Computed values

| Compound | Space group | Functional | Energy of formation [eV per atom] |
|---|---|---|---|
| Li3HfSnN3 | P3m1 | r2SCAN+rVV10 | -0.97 |
| AlRuLiSi | F-43m | r2SCAN | -0.43 |
| Be11CuSe12 | Fdd2 | r2SCANh | -0.57 |
| Cu6TeS2 | Fd-3m | r2SCAN+rVV10 | -0.02 |
| Ra5Sb4Te3 | P-3m1 | r2SCAN+rVV10 | -1.37 |
| Nb2PdSe6 | Cmc21 | r2SCAN+rVV10 | -0.80 |
| Al2Pd2Ir3Zr2RbAs2 | P6_3/mmc | r2SCAN | -0.93 |
| AlPd2MgLa | P4/nmm | r2SCAN | -0.78 |